First-principles data

| crystal | system | functional | remark | result |
|---|---|---|---|---|
| clean Rh(111) | reaction NH2* → NH* + H* (ligand's decomposition on a metal; following NH3 → NH2* + H), in-plane supercell area 0.99 nm² | r²SCAN+rVV10 | r2SCAN+rVV10's magnetism here may be an artefact | d(N–H) at the TS (bond cleaved) 1.41 Å; lower bound on ν_imag at the transition state 1131 1/cm |
| H-covered 2×1 reconstruction of diamond(001) | reaction NH2(g) + H* → NH3(g) (abstraction by a radical) at a surface C atom, in-plane supercell area 1.01 nm² | r²SCAN+rVV10 | - | transition-state interatomic distance of the N–H bond made in the reaction 1.34 Å; d(C–H) at the TS (bond cleaved) 1.28 Å; lower bound on ν_imag at the transition state 1266 1/cm |
| otherwise H-covered Al0.5Ga0.5N(0001) | reaction NH2* + H* → NH3(g) (recombinative desorption) at two neighbouring top atoms (Ga-NH2 and Ga-H), H on three top atoms in four, 1.02 nm² cell | r²SCAN+rVV10 | one random arrangement of the alloy; the surface rearranged as it relaxed | TS bond length of the new N-H bond 1.43 Å; TS bond length of the scissile Ga-H bond 1.80 Å; TS bond length of the scissile Ga-N bond 1.92 Å; lower bound on the magnitude of the TS imaginary frequency 1175 1/cm |